DFT results

* Cu2HgSiSe2Te2 (space group Fmm2), (110) surface, 5.9 Å film: DFT (LDA) E_vac − E_VBM 5.25 eV